Computed values

titanium rhodium germanide TiRhGe in P63/mmc, hexagonal
functional: PBEsol
enthalpy of formation: -0.79 eV per atom